DFT results

low-density non-crystalline InGaZnO₄ (mass density 5.24 g/cm³), O atom (bonded to 1 In, 1 Ga and 2 Zn; 3.01 Å from the defect) at interstitial H (charge -1; as H on metal; nearest metals In at 1.9 Å, In at 2.1 Å, Ga at 3.1 Å, Ga at 3.1 Å and Zn at 3.4 Å); LAK on r2SCAN geometries (remark: such values missed their lab check; a learned potential made the glass; usually not the lowest form at this charge); C_Q(¹⁷O): 1.89 MHz